Calculated properties

1. CdGa4O7 [C2/c]: GAM mean electronic dielectric constant ε∞ 3.490, zero-frequency electronic refractive index (directional average) 1.868
2. Br3InZn [P1]: DFT-HSE06 calculated largest energy gap near the Fermi level 3.447 eV, calculated highest occupied to lowest unoccupied eigenvalue gap 3.447 eV
3. MgHgGePbP4 [I-4]: DFT-HSE06 cell volume per atom 24.2 A^3/atom
4. Al8Au [I4/mmm], (1 0 0)-oriented surface, film 8.5 angstroms in thickness: LDA (VWN) (remark: doubtful: it includes the strain energy of another functional's geometry) surface energy 1.17 J/m2
5. Al4NbNi2Ta [Cm]: rev-vdW-DF2 calculated E_gap 0.00 eV
6. Co3FeIr4 [C2/m], Ru_Ir center, on 1 of 16 sublattice sites: DFT-HSE06 (remark: doubtful: it includes the strain energy of another functional's geometry) ΔE_sub 0.90 eV
7. KCuH2 [C2/m]: DFT (LDA) calculated largest energy gap near the Fermi level 1.092 eV, calculated highest occupied to lowest unoccupied eigenvalue gap 1.092 eV
8. Al2Rh3W [P4/mmm]: DFT-HSE06 average DOS within approximately ±0.4 eV of the Fermi level 0.222 states/eV per atom